Computed values

Task: estimate the rev-vdW-DF2//PBE0-D3(BJ) result for the gas-phase reaction Al(CH3CH(CH2)CH3)2(EtCp) → Al(CH3CH(CH2)CH3)(EtCp) + CH3CH(CH2)CH3 (remark: not checked against measurements).
Answer: reaction enthalpy at 298 K 288.1 kJ/mol

Task: estimate the ωB97M(2)//PBE0-D3(BJ) result for the gas-phase reaction Al(EtCp) → Al(CH3) + cyclo[C(CH2)CHCHCHCH] (remark: not checked against measurements).
Answer: reaction enthalpy at 298 K 261.3 kJ/mol